Calculated properties

Within DD-RSH-CAM, Si on the F site (SiF) in α-aluminum fluoride in #167 (remark: a charge may not be stable) is found to have a zero-phonon line for hole capture in charge state +2 of 8.31 eV, a reorganization energy for hole capture by the q = +2 defect of 3.97 eV, a mean phonon energy E_ph for capture of a hole by the +2 charge state of 60 meV, a lower bound to the Huang-Rhys S factor for hole capture at a centre in charge state +2 of 66.6, a classical barrier for nonradiative hole capture in charge state +2 of 1.18 eV and a peak emission energy E_em for hole capture at charge +2 (if radiative) of 4.34 eV.
Substitutional Be (BeC) in carbon in #227 (q = -2, no scattering by free electrons or holes) was studied in r2SCAN + T-matrix and Boltzmann transport (remark: this method missed its lab check on dopants that give free carriers), where its defect concentration for a 10% reduction in lattice thermal conductivity at 300 K equals 9.1e+18 cm⁻³ and its defect concentration for a 50% reduction in lattice thermal conductivity at 300 K equals 1.6e+20 cm⁻³.
An O atom (bonded to 2 In and 1 Zn; 3.87 Å from the defect) at an O vacancy (charge 0; the missing O was bonded to 1 In, 1 Ga and 2 Zn; nearest metals Ga at 1.7 Å, In at 1.8 Å, Zn at 2.5 Å, Zn at 2.6 Å and Ga at 3.4 Å) in InGaZnO4 quenched into the amorphous state at 270 K ps⁻¹ was studied in r2SCAN (remark: not checked against measurements; a learned potential made the glass; with the core hole its sign may differ), where its ΔE_B(O 1s, initial state) with respect to the pristine-film O average equals -0.58 eV and its initial-state O 1s core-level shift (CLS) from the same atom's binding energy in the pristine structure equals -0.09 eV.
A Cl atom (in Cl3In; bonded to In, and to Si of the surface) of reacted InCl3 (inserted into a surface Si-Si bond) on Si(100)-(2×1), with one H on each dimer atom (coverage 0.85 per nm²) was studied in r2SCAN ΔSCF on r2SCAN+rVV10 geometries (remark: its lab check passed, but had no case like this; other products may be lower), where its Cl 2p3/2 core-electron binding energy (CEBE) from the adsorbate-free substrate's vacuum level on a scale anchored to one measured line equals 204.41 eV.
An O vacancy defect (VO) in wurtzite beryllium oxide in #186 (energetically preferred configuration in each charge state) was studied in HSE06 (remark: not checked against measurements), where its change in defect formation energy at -1.5% volumetric strain under hydrostatic deformation, charge state +1, Fermi level at the VBM equals 33 meV, its change in defect formation energy at +1.5% volumetric strain under hydrostatic deformation, charge state +1, Fermi level at the VBM equals -40 meV, its ΔE_form (-2% biaxial strain, (001) plane, q = +1, E_F at VBM) equals 69 meV, its ΔE_form (+2% biaxial strain, (001) plane, q = +1, E_F at VBM) equals -19 meV, its strain-induced shift in formation energy for charge state q = +1 with E_F at the valence band maximum, uniaxial stress along [100], ε = -1% equals 10 meV and its strain-induced shift in formation energy for charge state q = +1 with E_F at the valence band maximum, uniaxial stress along [100], ε = +1% equals 0 meV.
the gas-phase dissociative electron attachment e⁻ + TaCl4(OCH2CF3) → TaCl4 + OCH2CF3⁻ was studied in r2SCAN-D4//ωB97X-D3(BJ) (remark: not checked against measurements), where its 0 K thermochemical limit for the reaction equals 1.63 eV.
TiCl4 adsorbed on single-layer MoSe2 without a substrate (molecular adsorption, coverage 0.66 nm⁻²) was studied in ωB97M-V//r2SCAN+rVV10 (remark: not checked against measurements), where its adsorption energy E_ads (negative = exothermic) equals -0.51 eV.
Within rev-vdW-DF2, SiCl/NiSi(111), Ni/Si-terminated surface (lateral cell area: 1.16 nm²) (remark: not checked against measurements; the surface itself rearranges; at best metastable in rev-vdW-DF2) is found to have a Ē_f per adsorbate (θ = 11.2 nm⁻², zero of energy: SiH4(g), HCl(g), H2(g)) of -0.77 eV.
A Si atom (in H4NSi3; bonded to H and N, and to O and 2 Ru of the surface; one of 2 alike) of reacted trisilylamine (split into H4NSi3 (on O and Ru) and 5 × H (on Ru)) on Ru(0001) surface with a 1/4 ML p(2×2) oxygen adlayer in hcp hollow sites (surface coverage 0.99 nm⁻²) was studied in r2SCAN ΔSCF on r2SCAN+rVV10 geometries (remark: not checked against measurements; other products may be lower), where its Si 2p3/2 core-electron binding energy shift (ΔCEBE) relative to Si attached to 3 H and N in an isolated SiH3(NSi2H6) molecule, once the adsorbate-free surface's work function is added equals -0.97 eV, its initial-state part of the Si 2p3/2 shift (relative to Si bonded to 3 H and N in gaseous SiH3(NSi2H6), after adding the adsorbate-free surface's work function) equals 1.94 eV and its final-state (screening) part of the Si 2p3/2 shift (relative to Si bonded to 3 H and N in gaseous SiH3(NSi2H6), after adding the adsorbate-free surface's work function) equals -2.91 eV.
Cl bound to the Co vacancy in cobalt aluminide in #221 (Cl coordination: 8 Al + 5 Co, incl. E_f of the Co vacancy, μ_Cl from Cl2(g), μ_Co from elemental Co) was studied in r2SCAN+rVV10 on rescaled r2SCAN geometries (remark: not checked against measurements; run without spin, though r2SCAN would give the crystal moments), where its energy of solution ΔE_sol (ZPE not included) equals 4.65 eV and its solution energy including r2SCAN zero-point energy equals 4.67 eV.
the post-reaction complex of the ligand exchange GeCl4 + AlI3 → GeCl3I + AlClI2 in the gas phase (spin multiplicity 1) was studied in r2SCAN-D4//ωB97X-D3(BJ) (remark: not checked against measurements), where its ΔH_298 with respect to the isolated reactants equals -46.4 kJ mol⁻¹.
An In atom (bonded to 6 O; 3.21 Å from the defect) at interstitial H (charge +1; as a hydroxyl; nearest metals In at 2.4 Å, Zn at 2.5 Å, In at 2.6 Å, Zn at 2.9 Å and In at 3.2 Å) in amorphous In-Zn-O with In:Zn = 5:1 was studied in r2SCAN (remark: not checked against measurements; a learned potential made the glass; without the cell's charged background, about 0.2 eV higher per unit of positive charge; with the core hole its sign may differ), where its ΔE_B(In 1s, initial state) with respect to the pristine-film In average equals 0.29 eV and its initial-state In 1s core-level shift (CLS) from the same atom's binding energy in the pristine structure equals 0.06 eV.
Within r2SCAN on r2SCAN+rVV10 geometries, a surface Mo atom (bonded to 10 Mo, and to C of the adsorbate; 0.1 Å above the adsorbate-free surface's top heavy atom; one of 2 alike) beside reacted tricarbonyl(2,3-dimethylbutadiene)ruthenium (split into C8H10O2Ru (on Mo) and CO (on Mo)) on adsorbate-free Mo (110) facet (surface coverage 0.89 nm⁻²) (remark: other products may be lower) is found to have a Bader charge on Mo in the ground state of 0.27 e and a Bader charge on core-ionised Mo, counting the hole's positive charge of -0.20 e.
A C atom (in C2H8GaHfO3; bonded to 3 H and Ga; one of 2 alike) of the adsorbed product of the step Hf-O-H* + GaMe3 → Hf-O-GaMe2* + CH4 (earlier: HfCl4 binds at O-H and loses Cl as HCl, then H2O replaces the grafted group's Cl with OH, releasing HCl (three times)) on (101) face of alpha-cristobalite SiO2 carrying 4.9 hydroxyls per square nanometre as single silanols (surface coverage 0.61 nm⁻²) was studied in r2SCAN ΔSCF on r2SCAN+rVV10 geometries (remark: its lab check passed, but had no case like this; the product may have lower forms), where its C 1s core-electron binding energy (CEBE) from the adsorbate-free substrate's vacuum level on a scale anchored to one measured line equals 289.24 eV.
the gas-phase reaction SeH(OiPr) → Se + iPrOH was studied in PBE0-D3(BJ) (remark: not checked against measurements; the products need a change of spin), where its Δ‡H at 298 K (one step) equals 160.3 kJ mol⁻¹ and its ΔS^‡ for one step at 298 K, 1 bar equals -3 J/(mol K).
Within r2SCAN+rVV10, polar orthorhombic (Pca21) ZrO2 with In on 3.12% of the cation sites and Nb on 3.12% of the cation sites (zero external stress, single Zr30InNbO64 SQS cell, lowest-lying free (unconstrained) switching path found, 32-f.u. cell) (remark: not checked against measurements) is found to have an energy barrier to polarisation reversal, ΔE_b of 36.8 meV per formula unit.
Within CCSD(T)//ωB97X-D3(BJ), the dissociative (e,2e) ionization of gas-phase SiF2(NH3) to NH3⁺ and neutral SiF2 (remark: not checked against measurements) is found to have a 0 K thermochemical limit for the reaction of 10.75 eV.
Within r2SCAN, hydrogen interstitial (H_i) in amorphous In-Ga oxide with In:Ga = 1:2 (charge +1, hydroxyl O bonded to In at 2.13 and 2.17 Å, next O at 1.88 Å from H) (remark: a learned potential made the glass; this method's wavenumbers just missed their lab check) is found to have a harmonic O–H stretch wavenumber of 3412 cm^-1, an O–H bond distance of 0.980 Å and a net Bader charge of H of 0.59 e.
An ordered monolayer of the thiol C10H5F17S (R-SH → RS* + ½ H2, R = 1H,1H,2H,2H-perfluorodecyl) on W(110) (clean surface) was studied in optB88-vdW on rev-vdW-DF2 geometries (remark: not checked against measurements; a small difference, which magnifies errors), where its reaction energy ΔE_r per molecule inserted into the monolayer (from 2.36 to 2.83 molecules/nm², negative if downhill) equals -3.1 eV and its reaction energy ΔE_r per molecule inserted into the monolayer (from 2.83 to 3.54 molecules/nm², negative if downhill) equals -3.6 eV.
A vacancy on Ga's site in α-Ga2O3 in R-3c (charge -3, no free-carrier scattering, averaged over directions) was studied in PBEsol (partly with r2SCAN force constants) + T-matrix and Boltzmann transport (remark: the same calculation in r2SCAN missed its lab check on dopants that give free carriers; the defect's scattering is probably a little low; the change in the bonds probably reaches beyond the atoms calculated; a lower structure may have been missed; this charge state may not be the stable one), where its defect concentration for a 10% reduction in lattice thermal conductivity at 300 K equals 4.3e+19 cm⁻³ and its defect concentration for a 50% reduction in lattice thermal conductivity at 300 K equals 7.1e+20 cm⁻³.
Within rev-vdW-DF2, H2O on O-precovered Rh(111) (11.9 O/nm²) (lateral cell area: 1.01 nm²) is found to have a shortest O–Rh bond length between adsorbate and surface of 2.23 Å and a d(O–H) in the adsorbate of 0.98 Å.
Within DD-RSH-CAM, a Si interstitial (Si_i) in HZO in #65 (remark: a lower state may be missing; this method missed its lab check) is found to have a charge-state transition level (4+/2+) referenced to the VBM of 5.04 eV, a charge-state transition level (4+/2+) under the CBM of 1.41 eV, a charge-state transition level (2+/2-) referenced to the VBM of 5.47 eV, a charge-state transition level (2+/2-) under the CBM of 0.98 eV, a charge-state transition level (2-/4-) referenced to the VBM of 5.66 eV and a charge-state transition level (2-/4-) under the CBM of 0.79 eV.
Within LDA, rutile TiO2 ((111) film strained to 25% of the lattice mismatch with IrO2, space group C2/m, ideal rutile axes with a ≤ b) (remark: the same calculation in r2SCAN+rVV10 missed its lab check; r2SCAN+rVV10 missed a lab check of how strain shifts anatase's soft mode; undoped rutile TiO2 comes out much too soft) is found to have a soft TO mode frequency for E ∥ a of 104 cm^-1, a soft-mode frequency (E ∥ b) of 104 cm^-1, a soft-mode frequency ω_s in the c direction of 81 cm^-1, a ratio of the soft-mode dielectric strength to the ionic permittivity along a of 0.58, a Δε_soft/ε_ion along b of 0.58 and a proportion of the ionic dielectric response along c arising from the soft phonon of 0.37.
Within ωB97M-V without VV10//ωB97X-D3(BJ), gaseous TeH(SiH3) (name: hydrido(silyl)tellurium) (remark: not checked against measurements) is found to have a mean electronic polarisability at zero frequency of 10.7 Å³.
gaseous InH(NHMe) (name: hydrido(methylamido)indium) was studied in ωB97M-V//ωB97X-D3(BJ) (remark: not checked against measurements), where its adiabatic electron affinity (AEA) equals 1.57 eV.
Co on Hf's site in monoclinic HfO2 in P21/c (charge 0, spin 5/2, about C1 symmetry, nucleus: Hf with 7 O at 2.04 to 2.24 Å, 3.78 Å from the atom with the most spin) was studied in DD-PBE0 on HSE06 geometries (remark: hardly checked against measurements for such a metal; a lower, rearranged state exists; the isotropic part lacks core polarization), where its isotropic hyperfine coupling constant of ¹⁷⁷Hf equals 4.86 MHz and its dipolar ¹⁷⁷Hf hyperfine coupling constant T (A∥ = a_iso + 2T) equals 0.51 MHz.
Within PBEsol ΔSCF on r2SCAN+rVV10 geometries, a C atom (in C4MoO4; bonded to O and Mo; one of 3 alike) of reacted Mo(CO)6 (split into C4MoO4 (on Ir) and 2 × CO (on Ir)) on adsorbate-free Ir (111) facet (surface coverage 0.98 nm⁻²) (remark: its lab check passed, but had no case like this; other products may be lower) is found to have a C 1s core-level binding energy relative to E_F (calibrated against one experimental peak) of 285.60 eV.
a 5-layer stack of WSe2 in AbA BcB CaC BcB AbA stacking (stacking notation starts at the bottom, capitals mark anions) was studied in r2SCAN+rVV10 (remark: not checked against measurements), where its valence band maximum at the Γ point with respect to the top-surface vacuum level equals -5.000 eV, its VBM weight on layer 1 from the bottom equals 4 %, its VBM weight on layer 2 from the bottom equals 24 %, its VBM weight on layer 3 from the bottom equals 44 %, its VBM weight on layer 4 from the bottom equals 24 % and its VBM weight on layer 5 from the bottom equals 4 %.
Mo(N(CH3)2) adsorbed on Si-terminated Mo3Si(110) was studied in rev-vdW-DF2, where its net QTAIM charge on the adsorbate equals -0.30 e, its adsorption-induced work function change at a coverage of one adsorbate per 1.35 nm² equals -0.65 eV and its highest harmonic wavenumber of the adsorbate equals 3007 cm^-1.
Within RPBE//rev-vdW-DF2, the reaction Ir(Me-amd)(CO)2* → Ir(CO)2* + Me-amd* on Si-terminated IrSi(011) (axes b < a < c) (Me-amd: N,N'-dimethylacetamidinate) (remark: this method puts whole depositions too far uphill) is found to have a reaction energy with each species adsorbed separately of -1.31 eV.
Within PBEsol on HSE06 geometries, As on the Si site (AsSi) in β-silicon nitride in #176 (charge -2, spin 1/2, about C1 symmetry, nucleus: N with 3 Si at 1.72 to 1.75 Å, 3.06 Å from the atom with the most spin) (remark: this charge is never the stable one) is found to have an isotropic hyperfine parameter A_iso of ¹⁴N of 5.15 MHz, a dipolar hyperfine coupling T of ¹⁴N (A∥ = A_iso + 2T) of 1.84 MHz, a ¹⁴N nuclear quadrupole coupling constant of -2.24 MHz and a local spin population from Voronoi analysis of 0.049 electrons.
a pair of neutral Ti and Ga atoms in vacuum (lowest-energy state found, ratio of the interatomic potential to the unscreened nuclear repulsion) was studied in scalar-relativistic r2SCAN (remark: not checked against measurements), where its interatomic screening function at 0.6 Å separation equals 0.0386, its interatomic screening function at 0.7 Å separation equals 0.0262 and its interatomic screening function at 0.8 Å separation equals 0.0187.